half-Heusler LuPtSb in F-43m, Pb substituting for Sb, 1 in 8 by r²SCAN => lattice parameter along the a axis 6.508 Å, ⟨d⟩ from the doped site to its 4 NNs 2.856 Å, relative variation of the volume per atom 0.751 %
RuNi2Cu2Al5 in #38 by r²SCAN => lattice parameter along the a axis 2.993 Å, unit cell dimension b 4.082 Å, c 20.45 Å, density 6.387 g cm⁻³, average distance from each atom to its closest neighbor 2.517 Å, average distance from Ni to its 8 nearest neighbors 2.519 Å
YHfN2 in R-3m by r²SCAN => lattice parameter along the a axis 3.296 Å, c 16.42 Å, density 9.525 g cm⁻³, average distance from each atom to its closest neighbor 2.307 Å, minimum atomic pair distance r_min 2.268 Å
MgPd3In3 in R-3m by r²SCAN => lattice parameter along the a axis 9.114 Å, c 5.553 Å
In2GaSb3 in #156, boron dopant on a gallium site (BGa) (site 1 of 2), on 1 of 8 sublattice sites by r²SCAN => lattice parameter along the a axis 4.500 Å, c 22.32 Å, ⟨d⟩ from the doped site to its 4 NNs 2.443 Å, relative variation of the volume per atom -1.578 %
Nb3TiC2Sn2 in #156, aluminum dopant on a tin site (AlSn) (next to 6 Nb and 6 Sn), on 1 of 8 sublattice sites by r²SCAN => lattice parameter along the a axis 3.201 Å, c 13.91 Å, ⟨d⟩ from the doped site to its 12 NNs 3.072 Å, relative variation of the volume per atom -1.590 %
GeAs2Te4 in #166, vanadium dopant on a tellurium site (3-fold site), on 1 of 16 sublattice sites by r2SCAN+rVV10 => lattice parameter along the a axis 4.066 Å, c 39.13 Å, ⟨d⟩ from the doped site to its 3 NNs 2.681 Å, relative variation of the volume per atom -4.173 %
Ti3Cu4Al in #25, germanium dopant on an aluminum site (GeAl), on 1 of 4 sublattice sites by r²SCAN => lattice parameter along the a axis 3.031 Å, unit cell dimension b 6.133 Å, c 5.938 Å, ⟨d⟩ from the doped site to its 14 NNs 2.815 Å, relative variation of the volume per atom -0.159 %
Sc6AgTe2 in #189 by r²SCAN => lattice parameter along the a axis 7.849 Å, c 3.821 Å
MoSi2-type Au2Al in I4/mmm, As substituting for Al, 1 in 9 by r²SCAN => lattice parameter along the a axis 3.386 Å, c 8.705 Å, ⟨d⟩ from the doped site to its 14 NNs 3.007 Å, relative variation of the volume per atom 1.580 %
BeCdGe2As4 in I-4, Si substituting for Ge (site 1 of 2), 1 in 10 by r²SCAN => lattice parameter along the a axis 5.652 Å, c 11.18 Å, ⟨d⟩ from the doped site to its 4 NNs 2.393 Å, relative variation of the volume per atom -0.466 %
Y3Sc2Sb3 in P63/mcm, La substituting for Y, 16.7% La by r²SCAN => lattice parameter along the a axis 8.829 Å, c 6.180 Å, ⟨d⟩ from the doped site to its 15 NNs 3.593 Å, relative variation of the volume per atom 2.237 %